Calculated properties

crystal & space group & case & functional & remark & result \\
\hline
W$_3$Mo$_3$Al$_2$ intermetallic & R32 & - & mBEEF & - & average DOS within approximately ±0.2 eV of the Fermi level 0.429 states/eV per atom \\
scandium tungsten oxide ScWO$_4$ & Cmmm & - & TM & - & average DOS within approximately ±0.2 eV of the Fermi level 0.326 states/eV per atom \\
BAl$_4$PSb$_4$ & R3m & - & optB88-vdW & - & average DOS within approximately ±0.2 eV of the Fermi level 0.029 states/eV per atom \\
tin arsenide SnAs$_3$ & Pmm2 & - & HSEsol & - & average DOS within approximately ±0.2 eV of the Fermi level 0.241 states/eV per atom \\
Sr$_4$ZnTl intermetallic & P4/mmm & - & r2SCAN & - & average DOS within approximately ±0.2 eV of the Fermi level 0.766 states/eV per atom \\
Ti$_2$Co intermetallic & I4/mmm & at 2 GPa & HSE06 & - & average DOS within approximately ±0.2 eV of the Fermi level 0.544 states/eV per atom; spin polarisation of the electronic states near the Fermi level 13.20 %; maximum local spin moment 1.638 μ_B \\
TiMo$_4$ intermetallic & R-3m & - & HSE06 & - & average DOS within approximately ±0.2 eV of the Fermi level 0.385 states/eV per atom \\
TiAgNiAl intermetallic & F-43m & same cell size and shape as TiRhNiAl & r2SCAN+rVV10 & - & average DOS within approximately ±0.2 eV of the Fermi level 0.477 states/eV per atom; avg. Fermi velocity v$_F$ 3.547 10⁵ m/s; maximum local spin moment 0.000 μ_B \\
Sr2IrZn & Amm2 & - & r2SCAN & - & average DOS within approximately ±0.2 eV of the Fermi level 0.441 states/eV per atom; avg. Fermi velocity v$_F$ 4.629 10⁵ m/s; directionally averaged bare plasma frequency 3.413 eV; ρ$_{0λ}$ averaged over transport directions 23.73 10⁻¹⁶ Ω m² \\
RuNi$_2$Cu intermetallic & P-6m2 & - & HSE06 & - & average DOS within approximately ±0.2 eV of the Fermi level 0.625 states/eV per atom; avg. Fermi velocity v$_F$ 5.259 10⁵ m/s \\
Ta2AuSi & P4/mmm & - & WC & - & average DOS within approximately ±0.2 eV of the Fermi level 0.528 states/eV per atom; avg. Fermi velocity v$_F$ 4.408 10⁵ m/s \\
lanthanum scandium tin nitride La$_2$ScSnN & P4/mmm & - & HSE06 & doubtful: the average over energy may be far from the value at the Fermi level itself, and can even change the other way & average DOS within approximately ±0.2 eV of the Fermi level 0.733 states/eV per atom \\
Y2RuNiZn & Imm2 & -2% biaxial strain in the (001) plane & HSE06 & - & average DOS within approximately ±0.2 eV of the Fermi level 0.444 states/eV per atom; E$_{strain}$ 8.674 meV/atom; average in-plane stress (tensile positive) -3.612 GPa \\
BaMgAu$_2$Al$_2$ intermetallic & P-3m1 & - & AM05 & - & average DOS within approximately ±0.2 eV of the Fermi level 0.447 states/eV per atom \\
potassium zinc fluoride K$_3$ZnF$_6$ & P-1 & (001)-plane biaxial strain: -3% & HSE03 & doubtful: a missing or small moment may come from starting with too little spin, or none & average DOS within approximately ±0.2 eV of the Fermi level 0.589 states/eV per atom \\
TaNbRu$_4$Pt$_2$ intermetallic & I4/mmm & - & r2SCAN & - & average DOS within approximately ±0.2 eV of the Fermi level 0.730 states/eV per atom \\
1T-SiTe2 & P-3m1 & +1% uniaxial strain along [11-20] & HISS+SOC & doubtful & average DOS within approximately ±0.2 eV of the Fermi level 0.263 states/eV per atom \\
HfZrTa2Ge2 & I4mm & +0.5% uniaxial strain along [110] & HSE06 & - & average DOS within approximately ±0.2 eV of the Fermi level 0.331 states/eV per atom; E$_{strain}$ 0.471 meV/atom; uniaxial stress σ (positive in tension) 1.646 GPa \\
Ta6NiPt3 & Amm2 & +1.5% biaxial strain in the (100) plane & r2SCAN & - & average DOS within approximately ±0.2 eV of the Fermi level 0.758 states/eV per atom; E$_{strain}$ 8.475 meV/atom; average in-plane stress (tensile positive) 5.277 GPa \\
Mo$_2$TiS$_3$Se$_3$ & R3 & - & rVV10 & - & average DOS within approximately ±0.2 eV of the Fermi level 0.513 states/eV per atom \\
MoSi$_2$C$_3$ & P3m1 & - & EV93 & - & average DOS within approximately ±0.2 eV of the Fermi level 0.231 states/eV per atom; directionally averaged bare plasma frequency 2.425 eV; ab-plane unscreened plasma frequency 2.848 eV; ω$_p$ ∥ c 1.189 eV; ρ$_{0λ}$ averaged over transport directions 29.98 10⁻¹⁶ Ω m²; in-plane ρλ product 21.64 10⁻¹⁶ Ω m² \\
BaAuSn intermetallic & P6$_3$/mmc & (11-20)-plane biaxial strain: +0.75% & PBEsol+D3(BJ) & - & average DOS within approximately ±0.2 eV of the Fermi level 1.005 states/eV per atom \\
MnFeNiGa intermetallic & F-43m & - & PBEsol+SOC & - & average DOS within approximately ±0.2 eV of the Fermi level 0.634 states/eV per atom; maximum local spin moment 2.786 μ_B; largest magnitude of the atomic orbital moment μ$_L$ 0.021 μ_B \\
TiPdZnAl intermetallic & F-43m & - & PBEsol & - & average DOS within approximately ±0.2 eV of the Fermi level 0.521 states/eV per atom; avg. Fermi velocity v$_F$ 3.918 10⁵ m/s; Voigt–Reuss–Hill shear modulus 40.47 GPa; VRH Young's modulus 111.2 GPa; elastic stiffness constant C$_{11}$ 161.3 GPa; elastic stiffness constant C$_{12}$ 138.8 GPa \\